First-principles data

rhombohedral InKSe2 [R-3m], treated as non-magnetic / r²SCAN+rVV10 / theoretical density: 4.82 g/cm3 / cohesive energy per atom: 3.31 eV per atom
monoclinic RhTa3B4 [C2/m] / GGA-PBE / theoretical density: 13.05 g/cm3 / energy relative to competing phases: 24 meV per atom / cohesive energy per atom: 7.59 eV per atom / electronic density of states at the Fermi level N(EF): 0.42 per eV per atom
triclinic RuMn3Zn2O8 [P-1] / r²SCAN / theoretical density: 5.79 g/cm3 / energy relative to competing phases: 54 meV per atom / cohesive energy per atom: 4.73 eV per atom
Ni2AsSe [P-6m2] / r²SCAN / theoretical density: 7.67 g/cm3 / cohesive energy per atom: 3.95 eV per atom / electronic density of states at the Fermi level N(EF): 0.64 per eV per atom
monoclinic Sr2As2O3Se2 [C2] / r²SCAN / theoretical density: 4.41 g/cm3 / cohesive energy per atom: 4.34 eV per atom
tetragonal Mn4RbAsSe3 [I4mm] / r²SCAN+rVV10 / theoretical density: 4.79 g/cm3 / energy relative to competing phases: 74 meV per atom / cohesive energy per atom: 3.72 eV per atom / electronic density of states at the Fermi level N(EF): 0.15 per eV per atom
monoclinic AuKF4 [C2/m] / r²SCAN / theoretical density: 4.88 g/cm3 / cohesive energy per atom: 3.25 eV per atom [observed: AuKF4 (KBrF4 type, I4/mcm): density = 5.07 g/cm³ (powder, X-ray density)]
orthorhombic CrTl2Cl4 [Cmce] / r²SCAN+rVV10 / theoretical density: 5.26 g/cm3 / energy relative to competing phases: 3 meV per atom / cohesive energy per atom: 3.29 eV per atom
trigonal Zr3N2S2Cl2 [P-3m1] / r²SCAN+rVV10 / theoretical density: 4.16 g/cm3 / energy relative to competing phases: 6 meV per atom / cohesive energy per atom: 6.09 eV per atom
tetragonal Ti3Mg8SiO16 [P-4m2] / r²SCAN / theoretical density: 3.61 g/cm3 / energy relative to competing phases: 18 meV per atom / cohesive energy per atom: 5.91 eV per atom
YMnOsO6 [P312] / r²SCAN+U / theoretical density: 6.64 g/cm3
cubic AlLiNa2F6 [Fm-3m] / r²SCAN / theoretical density: 3.06 g/cm3 / cohesive energy per atom: 4.67 eV per atom
rhombohedral TmB3O6 [R3] / GGA-PBE / theoretical density: 6.07 g/cm3
rhombohedral ScBO3 [R-3c] / GGA-PBE / theoretical density: 4.42 g/cm3 / energy relative to competing phases: 837 meV per atom / cohesive energy per atom: 6.12 eV per atom [observed: ScBO3 (calcite, R-3c): density = 3.47 g/cm³ (X-ray)]
tetragonal CoK3O4 [I-42m] / r²SCAN / theoretical density: 2.78 g/cm3 / energy relative to competing phases: 69 meV per atom / cohesive energy per atom: 3.68 eV per atom
hexagonal FeO2H [P63/mmc] / r²SCAN+rVV10 / theoretical density: 4.19 g/cm3 / energy relative to competing phases: 94 meV per atom / cohesive energy per atom: 4.63 eV per atom [observed: FeO2H (goethite (α), Pnma): density = 4.3 g/cm³ (natural mineral)]